## free-standing ZrO2 slab (parent phase: tetragonal P42/nmc, orientation: (110), cation layers: 7), indexed on a 3.6 × 3.6 × 5.2 Å cell, bare
LDA on r²SCAN+rVV10 geometries results
remark: not checked against measurements
energy of the crystal that it was cut from relative to the bulk monoclinic (P21/c) phase: 54.7 meV per cation